Task: estimate the r2SCAN+D4 result for chlorogermane (GeH₃Cl) (Cmc2₁).
Answer: V/N 16.1 A^3/atom